* SrZn2Sb2 (space group P-3m1), +1.5% biaxial strain in the (0001) plane: DFT-PBEsol total energy per atom referenced to zero strain 3.767 meV per atom, ⟨σ∥⟩ (tension positive) 1.484 GPa
* wurtzite BP, +1% uniaxial deformation along [0001]: PET-OMat-S (machine-learned potential) total energy per atom referenced to zero strain 1.548 meV per atom, uniaxial stress (tension positive) 4.170 GPa
* rock-salt SrS, +2.4% uniaxial deformation along [111]: DFT-PBEsol total energy per atom referenced to zero strain 3.167 meV per atom, uniaxial stress (tension positive) 1.675 GPa
* cubic SrF₂ (space group Fm3̄m), biaxial ε∥ = +1.5%, (110) plane: DFT-PBEsol total energy per atom referenced to zero strain 2.227 meV per atom, ⟨σ∥⟩ (tension positive) 1.790 GPa